1. Rh3Zn2Si (P-3m1): r2SCAN bulk modulus 222 GPa
2. divanadium nitride (V2N) (P4_2/mnm): r2SCAN density 6.07 g/cm³, energy above competing phases 92 meV/atom, cohesive energy 5.71 eV/atom, states at Fermi level 0.86 per eV per atom [experiment: V2N (hexagonal, P-31m): density 5.99 g/cm³ (theoretical density)]
3. ordered TaGe0.5Si0.5As (P-4m2): Meep, on r²SCAN wire-grid extinction ratio at 365 nm 51.1 dB, wire-grid transmittance at 365 nm 59 %
4. Tb4CuAl12 (Im-3m): anisotropic Eliashberg theory in r²SCAN superconducting temperature by anisotropic Eliashberg theory in r2SCAN 0.0 K
5. Na2NiSi11 (P4_2/mmc): HSE06 calculated band gap 0.00 eV
6. Ta5CN4 (P-6m2): r2SCAN bulk modulus 346 GPa
7. Hf5Te4 (I4/m): r2SCAN calculated band gap 0.00 eV
8. LiSi2BN4 (Pmn21): r2SCAN density 3.24 g/cm³, energy above competing phases 132 meV/atom, cohesive energy 5.74 eV/atom